Compound, Symmetry, Functional, Net magnetic moment [μB per atom]
CaH2 (calcium hydride), "Cmce, orthorhombic", PBE, 0.0